First-principles data

formula & case & method & remark & result \\
\hline
bare TiN(100) & C atom (bonded to 3 H and N; one of 4 alike) of intact adsorbed Hf(NEtMe)4, coverage 0.56 per nm² & r2SCAN ΔSCF on r2SCAN+rVV10 geometries & not checked against measurements & initial-state part of the C 1s shift (relative to C bonded to 3 H and N in gaseous Hf(NEtMe)4, a mean over 4 such atoms, after adding the adsorbate-free surface's work function) 0.32 eV \\
Si(100)-(2×1) with the dangling bond of every dimer atom saturated by one H & C atom (in C5HCuF6O2; bonded to O and 2 C; one of 2 alike) of the adsorbed product of the step Si-H* + Cu(hfac)2 → Si-Cu(hfac)* + Hhfac, coverage = 0.85/nm2 & r2SCAN ΔSCF on r2SCAN+rVV10 geometries & not checked against measurements; the product may have lower forms & C 1s CLS in the initial-state approximation, relative to C bonded to 4 H in an isolated CH$_4$ molecule 3.68 eV \\
bare β-Si3N4(0001) & C atom (in C2F3; bonded to 2 F and C, and to Si of the surface) of reacted hexafluorobutadiene (split into C2F3 (on N and Si), C2F2 (on N and Si) and F (on Si)), coverage 0.67 per nm² & r2SCAN ΔSCF on r2SCAN+rVV10 geometries & not checked against measurements; the surface is metastable, as it has a lower form; other products may be lower & initial-state C 1s binding energy shift with respect to C bound to 2 F and another C in gaseous C$_4$F$_6$ -0.25 eV \\
bare cubic TaN(100), distorted & C atom (bonded to 3 H and N; one of 3 alike) of intact adsorbed NMe3, coverage 0.65 per nm² & r2SCAN ΔSCF on r2SCAN+rVV10 geometries & not checked against measurements; the thin slab distorts; the surface is metastable, as it has a lower form; the slab is probably too thin, so it may be 0.4 eV off & initial-state part of the C 1s shift (relative to C bonded to 3 H and N in gaseous NMe3, after adding the adsorbate-free surface's work function) 1.26 eV \\
HfO$_2$ (amorphous, 6.7 surface OH per nm²) & C atom (bonded to H, 2 C and Zr; one of 5 alike) of intact adsorbed ZrCp(NMe2)3, coverage = 0.84/nm2 & r2SCAN ΔSCF on r2SCAN+rVV10 geometries & not checked against measurements; one small patch, and a learned potential made the glass; a bond of the surface opens & initial-state part of the C 1s shift (relative to C bonded to H, 2 C and Zr in gaseous ZrCp(NMe2)3) 0.26 eV \\
pristine W(110) & C atom (bonded to 3 H and C; one of 2 alike) of intact adsorbed iPrOH, coverage = 0.88/nm2 & r2SCAN ΔSCF on r2SCAN+rVV10 geometries & not checked against measurements & initial-state part of the C 1s shift (relative to C bonded to 3 H and C in gaseous iPrOH, a mean over 2 such atoms, after adding the adsorbate-free surface's work function) 1.51 eV \\
pristine GaN(10$\bar{1}$0) & C atom (in CHO2; bonded to H and 2 O) of reacted HCOOH (split into CHO2 (on Ga) and H (on N)), coverage = 1.01/nm2 & r2SCAN ΔSCF on r2SCAN+rVV10 geometries & not checked against measurements; other products may be lower & initial-state effect on the carbon 1s binding-energy shift with respect to C bound to H and 2 O in gas-phase HCOOH 0.75 eV \\
SiO$_2$/4H-SiC(1$\bar{1}$00) & C atom (bonded to 1 C at 1.56 Å and 3 Si at 1.90 to 1.95 Å; bonded to the added C; 1.1 Å into the 4H-SiC from the interface) at interstitial C (charge -1; spin moment 1 μB; 0.9 Å into the 4H-SiC from the interface) in a stack & PBEsol ΔSCF on HSE06 geometries & atoms' shifts narrowly missed their lab check; one small model of the interface; includes a wider rearrangement of the stack; atoms move off their sites & contribution of initial-state effects to the carbon 1s XPS shift compared with the same atom without the defect 0.32 eV; final-state contribution to the C 1s core-level shift relative to the same atom without the defect -0.13 eV \\
surface-hydroxylated bixbyite-structured In$_2$O$_3$(111) bearing 3.4 bridge-bonded OH per nm² & C atom (in C2H3O2; bonded to 2 O and C) of reacted acetic acid (split into C2H3O2 (on In) and H (on O)), coverage = 0.56/nm2 & r2SCAN ΔSCF on r2SCAN+rVV10 geometries & not checked against measurements; other products may be lower & initial-state C 1s binding energy shift with respect to C bound to 2 O and another C in gaseous AcOH -0.20 eV \\